With DD-PBE0 on HSE06 geometries, we obtain for a tungsten–scandium defect pair (W<sub>Hf</sub>–Sc<sub>Hf</sub>) in monoclinic hafnium(IV) oxide [P2<sub>1</sub>/c, #14] (charge -1, spin 1, about C1 symmetry, nucleus: Hf with 7 O at 2.04 to 2.24 Å, 3.41 Å from the atom with the most spin) (remark: hardly checked against measurements for such a metal; the isotropic part lacks core polarization) an isotropic hyperfine coupling constant of ¹⁷⁷Hf of 5.69 MHz and an axial part (A∥ − A<sub>iso</sub>)/2 of the ¹⁷⁷Hf hyperfine tensor of 0.20 MHz.